Computed values

Formula & Space group & Theory & K$_0$ [GPa] \\
\hline
monoclinic IrPTe & P2$_1$/c & PET-MAD-S 1.6 (machine-learned potential) & 139 \\